fluorinated anatase TiO$_{2}$(001) with 4.7 terminal F per nm², after adsorption of 1.6 HF per nm², periodic surface cell, 1.28 nm² in area
functional: r2SCAN+rVV10
remark: a rebuilt layer, which a real surface needn't reach; from a provisional projection
F-Ti ICOHP (avg.), added F attached to 2 Ti: -3.45 eV
mean ICOBI per F–Ti bond, added F with 2 Ti neighbors: 0.40